Computed values

compound; symmetry; system; functional; remark; result
aqueous cleavage of the Si-O bond of Si(CH2SiH3)(OH)2-OSiH3 (a cluster model of a low-k film or a silane's monolayer) by HF with H3O⁺; -; 3 additional explicit water molecules, 1 M preassociated etchant, associative pathway; LC-ωPBE-D3(BJ)/SMD//B3LYP-D4; this method missed its lab check; "Gibbs energy barrier at 25 °C (largest rise from the reactants or any minimum reached first) 77.0 kJ/mol; log10 of the Eyring rate per bond in s⁻¹ (25 °C, 1 mol/L of preassociated etchant) -0.7"
amorphous Si3N4 surface with 4.3 NH2 nm⁻² and 4.3 NH nm⁻²; -; "reaction [C5HF6O2]* + MoO2Cl2 → Cl* + [C5HF6O2]MoO2Cl at a full inhibitor layer of hexafluoroacetylacetone (enol) (bound by Hhfac + NH2* → C5HO2F6* + NH3; 1.7 per nm²), 1.16 nm² of surface per supercell"; r2SCAN+rVV10; "not checked against measurements; its edge-sharing tetrahedra may be unusually reactive; one patch of a glass that a learned potential made; the slab has a lower form"; "transition-state energy (relative to the separated reactants) 1.33 eV; activation barrier (from the adsorbed state) 1.81 eV; reaction energy (from the separated reactants to the adsorbed products) -0.07 eV; reaction energy (from the separated reactants to the separated products) 0.54 eV"
H-passivated Si(100)-2×1 surface with H–Si–Si–H dimers; -; ordered monolayer of the alkyne C10H18 (Si-H* + R-C≡CH → Si-CH=CHR*, R = octyl), grafting density 3.38 molecules/nm², 2 per simulation cell; optB88-vdW on rev-vdW-DF2 geometries; "this kind of calculation missed its lab check; such changes were mostly too negative"; change in work function on coating (the step in the vacuum level, with no band bending) -0.90 eV
TiF3* on Si-terminated C54-TiSi2(111) precovered with 8.8 Si*/nm²; -; slab area 1.36 × 10⁻¹⁴ cm² per cell; optB88-vdW//rev-vdW-DF2; the same calculation in rev-vdW-DF2 missed its lab check on clean surfaces; "adsorption energy (negative if bound) -1.65 eV; change in adsorption energy from the clean surface (positive if weaker) 0.14 eV"
gaseous triisopropylgallium (Ga(iPr)3); -; "C atom (bonded to H, 2 C and Ga; one of 3 alike), isolated molecule"; r2SCAN ΔSCF on r2SCAN+rVV10 geometries; its lab check passed, but lacked some of these elements; "core-level C 1s binding energy (from the vacuum level, calibrated to one measured line) 289.43 eV; core-level C 1s binding-energy shift (relative to C bonded to 4 H in gaseous CH4) -1.41 eV; initial-state part of the C 1s shift (relative to C bonded to 4 H in gaseous CH4) 0.22 eV; final-state (screening) part of the C 1s shift (relative to C bonded to 4 H in gaseous CH4) -1.63 eV"
otherwise clean Si0.5Ge0.5(001)-2×1, strained to the lattice of Si (−2.0%); -; "reaction SiH2CH3* → SiH(CH3)* + H* (decomposition of an adsorbed fragment; the group's H moves to a surface Si atom that is three or more bonds from its site, and its Si atom bonds to a surface Ge atom that is two bonds from its site) at the two atoms of one dimer (Si-SiH2CH3 and Si-H), 2.36 nm² cell"; RPBE//r2SCAN+rVV10; "not checked against measurements; a state with two lone dangling bonds may have a lower, spin-polarized form; one random arrangement of the alloy"; reaction energy 0.24 eV
amorphous 1:2:1 indium-gallium-zinc oxide; -; "O vacancy (charge +1; the missing O was bonded to 1 In, 2 Ga and 1 Zn; nearest metals Ga at 1.9 Å, Zn at 2.0 Å, In at 2.3 Å, Ga at 2.5 Å and Ga at 3.1 Å)"; LAK on r2SCAN geometries; "not checked against measurements; a learned potential made the glass; this form is never the stable one in HSE06"; "standard deviation of the whole ESR pattern from In, Ga and H hyperfine splittings 50.3 mT; standard deviation of the whole ESR pattern from In, Ga and H hyperfine splittings (without the nucleus that adds most) 32.5 mT; participation ratio of the spin (as a share of a cell of about 170 atoms) 0.066"
InGaZnO4; P2/m, No. 10; complex of lithium replacing zinc and an oxygen monovacancy, Ga and Zn ordered in rows, charge -1, on the O site with 1 Zn at 1.98 Å and 3 In at 2.15 to 2.17 Å, atom: Li with 4 O at 1.92 to 2.05 Å, part of the defect; HSE06 ΔSCF on r2SCAN geometries; such values missed their lab check, which had only other elements; core-level Li 1s binding-energy shift (relative to Li on Zn's site at charge -1) 0.24 eV
GaN; -; complex of scandium replacing gallium and a gallium monovacancy, spin magnetic moments of 2 and 3 μB in charge states +1 and 0, respectively; r2SCAN + one-dimensional multiphonon theory with HSE06 coupling; "may be a broken-symmetry spin state; the spin is unsure; the pair isn't bound at some charges; one charge would lose its carrier to a band; other routes probably dominate; such values missed their lab check badly, and real capture can be far faster"; direct multiphonon capture cross-section at 300 K (hole capture at charge 0) 1.1e-19 cm²
gas-phase electron-impact dissociative ionization (COF)2 + e⁻ → F⁺ + OCFCO + 2e⁻; -; parent molecule: oxalyl fluoride; PBE0-D3(BJ)//ωB97X-D3(BJ); -; thermochemical threshold energy at 0 K 22.29 eV
amorphous SiO2 with 4.1 OH/nm²; -; "reaction O-SiH2(NHtBu)* + H2O → O-SiH2(OH)* + tBuNH2 (co-reactant's ligand exchange; following O-H* + SiH2(NHtBu)2 → O-SiH2(NHtBu)* + tBuNH2; the grafted Si is bonded to one O of the surface), slab model with a 1.45 nm² lateral cell"; transition-state theory on ωB97M-V//r2SCAN+rVV10 with a CCSD(T) cluster correction; "r2SCAN+rVV10 missed its lab check on barriers; a higher saddle may lie on the way; one patch of a glass that a learned potential made"; "log10 of the rate constant of crossing the barrier in s⁻¹ (from the adsorbed state, 300 °C) 11.2; log10 of the rate constant of crossing the barrier in s⁻¹ (from the adsorbed state, 400 °C) 11.5"
a-ZrO2/a-Al2O3 stack; -; "interstitial H (charge -1; 0.1 Å into the amorphous Al2O3 from the interface; nearest its centre are H at 0.0 Å, Zr at 2.0 Å and Zr at 2.0 Å) in a stack"; PBEsol on HSE06 geometries; "atoms' shifts narrowly missed their lab check; one small model of the interface"; "initial-state O 1s binding-energy shift caused by the defect (one atom 2.6 Å from the defect's centre) -0.14 eV; initial-state Al 2p binding-energy shift caused by the defect (one atom 2.7 Å from the defect's centre) -0.36 eV; initial-state O 1s binding-energy shift caused by the defect (one atom 2.9 Å from the defect's centre) -0.09 eV; initial-state O 1s binding-energy shift caused by the defect (one atom 3.0 Å from the defect's centre) -0.25 eV; initial-state Al 2p binding-energy shift caused by the defect (one atom 3.1 Å from the defect's centre) -0.32 eV; initial-state O 1s binding-energy shift caused by the defect (one atom 3.2 Å from the defect's centre) -0.19 eV"